First-principles data

monoclinic ordered In0.5GaAl0.5S3 (C2/c) by HSE06 => theoretical smallest direct gap 2.278 eV